## (010) GeSi2N4 surface (P2_1/m, #11), 5.9 Å film
HSE06@PBE results
theoretical band gap: 2.96 eV

## (110) ordered Hf0.5Zr0.5C surface (P4/mmm, #123), 4.6 Å film
GGA-PBEsol results
remark: doubtful: the k-mesh, or the interpolation on it, may be too coarse
density of states within about 0.2 eV of the Fermi level: 0.071 states/eV per atom

## ordered PdGe0.25Si0.75 (Pm, #6)
GGA-PBEsol results
density of states within about 0.4 eV of the Fermi level: 0.277 states/eV per atom

## (010) Li3AlGa2S3Se3 surface (Cm, #8), 16.5 Å film
r2SCAN+SOC results
remark: doubtful: it includes the strain energy of another functional's geometry
surface energy: 0.32 J/m²

## HfTiO4 (P21), (100) surface, 9.9 Å film
GGA-PBE results
mean distance to the nearest neighbour: 1.949 Å
distance between the film's outermost nuclei: 9.172 Å
shortest distance between two atoms: 1.786 Å

## RbKPtCl6 (F-43m)
PET-OMat-S (machine-learned potential) results
volume: 28.7 Å³ per atom

## Ga2SeS, neutral Se vacancy in a sheet, 36-atom cell
GGA-PBE results
remark: doubtful
ionization energy: 5.79 eV

## ordered Al0.5Ga0.5Te0.5Se0.5, isolated sheet
GGA-PBEsol results
formation energy: -0.43 eV per atom

## NbMoS4 (Cm, #8), isolated sheet, 1 layer
PBE+D3(BJ) results
mean distance to the nearest neighbour: 2.422 Å
height between the outermost atoms: 3.135 Å
lattice constant a: 3.248 Å
lattice constant b: 5.631 Å

## ordered HfS0.5SeTe0.5 (P3m1, #156), neutral v_S, 24-atom cell
GGA-PBE results
remark: doubtful
density of states within about 0.4 eV of the Fermi level: 0.379 states/eV per atom

## TiSi2, slab cut parallel to the (001) plane, about 8 Å thick, with Hf for the outermost Ti
PBE+SOC results
density of states within about 0.2 eV of the Fermi level: 0.545 states/eV per atom

## Si2GeSn (R3m), (11-20) surface, 6.2 Å film, hydrogen-capped
PBE+D3(BJ) results
electron affinity: 3.22 eV